Simulation summary

r²SCAN+rVV10 gives Cs₂PdAuBr₆ (I4/mmm, tetragonal) an Au quadrupolar coupling constant CQ (absolute value) of 44.3 MHz and a highest Au NQR frequency of 22.2 MHz. r²SCAN+rVV10 predicts that Cs₂Hg₂UBr₆ (C2/m, monoclinic) has a Hg quadrupolar coupling constant CQ (absolute value) of 75.8 MHz and a highest Hg NQR frequency of 37.9 MHz. r²SCAN predicts that NiPdPt₂ (P4/mmm, tetragonal) has a Pd quadrupolar coupling constant CQ (absolute value) of 1.41 MHz, a highest Pd NQR frequency of 0.423 MHz, a platinum electric field gradient (Vzz) of 1.81 ×10²¹ V/m² and an EFG asymmetry parameter η at the Pt site of 0.00. r²SCAN predicts that Sr₂Ir₂ZnGa (Ibam, orthorhombic) has an Ir quadrupolar coupling constant CQ (absolute value) of 34.8 MHz and a highest Ir NQR frequency of 19.9 MHz. r²SCAN gives LaIr₂Sn₂ (I4/mmm, tetragonal) an Ir quadrupolar coupling constant CQ (absolute value) of 126 MHz and a highest Ir NQR frequency of 62.9 MHz. r²SCAN predicts that Ca2IrZnN (P4/mmm) has an Ir quadrupolar coupling constant CQ (absolute value) of 877 MHz and a highest Ir NQR frequency of 439 MHz. r²SCAN+rVV10 predicts that NaTl2HgCl5 (Cmc21) has a Hg quadrupolar coupling constant CQ (absolute value) of 122 MHz and a highest Hg NQR frequency of 66.0 MHz. r²SCAN+U gives CuIrF6 (C2/c) an Ir quadrupolar coupling constant CQ (absolute value) of 670 MHz and a highest Ir NQR frequency of 335 MHz. r²SCAN gives Rb2OsF6 (P-3m1) an Os quadrupolar coupling constant CQ (absolute value) of 791 MHz and a highest Os NQR frequency of 398 MHz. r²SCAN predicts that BaIr₄B₄ (P4₂/n, tetragonal) has an Ir quadrupolar coupling constant CQ (absolute value) of 221 MHz and a highest Ir NQR frequency of 112 MHz. r²SCAN gives LaAuO₂ (R3̄m, rhombohedral) an Au quadrupolar coupling constant CQ (absolute value) of 581 MHz and a highest Au NQR frequency of 291 MHz. r²SCAN+rVV10 predicts that Cs₂IrCl₂F₄ (I4/mmm, tetragonal) has an Ir quadrupolar coupling constant CQ (absolute value) of 924 MHz and a highest Ir NQR frequency of 462 MHz. r²SCAN gives RuIr₂ (P3̄m1, trigonal) an Ir quadrupolar coupling constant CQ (absolute value) of 28.0 MHz and a highest Ir NQR frequency of 14.0 MHz. r²SCAN predicts that MgHgSnS₄ (Imma, orthorhombic) has a Hg quadrupolar coupling constant CQ (absolute value) of 189 MHz and a highest Hg NQR frequency of 98.0 MHz. r²SCAN gives La2Pd3AuSi4 (P-4m2) an Au quadrupolar coupling constant CQ (absolute value) of 110 MHz and a highest Au NQR frequency of 54.9 MHz. r²SCAN gives Ca2IrGe2 (P4/mbm) an Ir quadrupolar coupling constant CQ (absolute value) of 602 MHz and a highest Ir NQR frequency of 301 MHz. r²SCAN predicts that Mg₂IrPt (P4/mmm, tetragonal) has an Ir quadrupolar coupling constant CQ (absolute value) of 98.5 MHz, a highest Ir NQR frequency of 49.3 MHz, a platinum electric field gradient (Vzz) of -9.82 ×10²¹ V/m² and an EFG asymmetry parameter η at the Pt site of 0.00. r²SCAN gives Ni₂Ir (Immm, orthorhombic) an Ir quadrupolar coupling constant CQ (absolute value) of 136 MHz and a highest Ir NQR frequency of 68.6 MHz. r²SCAN+rVV10 gives Cs₂US₂Cl₂ (I4/mmm, tetragonal) a S quadrupolar coupling constant CQ (absolute value) of 0.693 MHz, a highest S NQR frequency of 0.347 MHz, a chlorine electric field gradient (Vzz) of 2.70 ×10²¹ V/m², an EFG asymmetry parameter η at the Cl site of 0.27, a Cl quadrupolar coupling constant CQ (absolute value) of 5.34 MHz and a highest Cl NQR frequency of 2.70 MHz. r²SCAN predicts that Rb₃MgHg₂F₉ (P3̄m1, trigonal) has a Hg quadrupolar coupling constant CQ (absolute value) of 6.46 MHz and a highest Hg NQR frequency of 3.23 MHz. r²SCAN gives Y₂AgAu₂ (P4/mbm, tetragonal) an Au quadrupolar coupling constant CQ (absolute value) of 230 MHz and a highest Au NQR frequency of 116 MHz. r²SCAN gives SrIrIn (Pnma, orthorhombic) an Ir quadrupolar coupling constant CQ (absolute value) of 214 MHz and a highest Ir NQR frequency of 121 MHz. r²SCAN gives Ba₂Au₆ZnAl (R3̄m, rhombohedral) an Au quadrupolar coupling constant CQ (absolute value) of 283 MHz and a highest Au NQR frequency of 144 MHz. r²SCAN predicts that Pd₃Au₃InAl₂ (P6̄2m, hexagonal) has an Au quadrupolar coupling constant CQ (absolute value) of 16.8 MHz and a highest Au NQR frequency of 9.37 MHz.